optB86b-vdW on r2SCAN geometries gives In dissolved in Ti2N (P4_2/mnm) (rich limits from the elemental reference phases or the onset of spontaneous vacancy formation, neglecting secondary compound phases) (remark: the same calculation in r2SCAN missed its lab check; this route is in doubt) an equilibrium activation energy Q for diffusion via Ti vacancies in the Ti-rich limit, measured from its lowest-energy site of 5.10 eV and an equilibrium activation energy for diffusion by the Ti vacancy mechanism, relative to its most stable site (N-rich limit) of 2.93 eV.